Simulation summary

[DFT (r2SCAN)] diamond-cubic Ge (Fd-3m), N on Ge's site next to Sn on Ge's site, in its lowest form at each charge: Ω_rel at q = 0 = -11.3 Å3, rate of change of formation energy with (001) in-plane biaxial tensile strain at charge 0 = 66 meV/%, strain sensitivity of the defect formation energy under [110] uniaxial tensile stress, signed minimum over orientations (q = 0) = 31 meV/%, strain derivative of the defect formation energy for uniaxial stress along [110] (tensile strain positive), charge state 0, maximum over defect orientations = 34 meV/%
[rev-vdW-DF2] atomic H coadsorbed with a pre-existing PF₃ adlayer (1.7 nm⁻²) on Si-terminated NiSi₂(111), cell cross-section 1.15 nm^2 (remark: an adsorbed state may be short-lived): shortest adsorbate-to-substrate H–Si bond distance = 1.51 Å